Simulation summary

When a surface N atom (bonded to H and Si, and to Ir of the adsorbate; accepting an H bond from N; 0.2 Å above the adsorbate-free surface's top heavy atom) beside the adsorbed product of the step N-H* + Ir(acac)3 → N-Ir(acac)2* + Hacac on β-Si$_{3}$N$_{4}$ (0001) with surface densities of 6.0 nm⁻² for NH$_{2}$ and 6.0 nm⁻² for NH (coverage = 0.67/nm2) is calculated with r2SCAN on r2SCAN+rVV10 geometries (remark: the product may have lower forms), the Bader charge of N (ground state) is -1.62 e and the Bader charge of N (with the core hole, counting its charge) is -1.37 e. When a Zr atom occupying a Ga lattice site (ZrGa) in hexagonal gallium nitride (charge +1, atom: N with 3 Ga at 1.97 Å and 1 Zr at 2.06 Å, 2.1 Å from the defect) is calculated with r²SCAN, the Bader charge of N (ground state) is -1.65 e and the change in the Bader charge of N (from the perfect crystal) is -0.04 e. We ran r2SCAN on r2SCAN+rVV10 geometries on an N atom (in a molecule with no bond to the surface; bonded to H, C and Si; accepting an H bond from O) of intact adsorbed SiH2(NHtBu)2 on amorphous SiO2 with 4.1 OH per nm² (coverage 0.69 per nm²) (remark: one small patch, and a learned potential made the glass; the surface is metastable, as it has a lower form) and found that its Bader charge of N (ground state) is -1.57 e, its Bader charge of N (with the core hole, counting its charge) is -1.35 e and its adsorbate's gain of Bader electrons with the core hole (which overstates the charge transfer) is 0.10.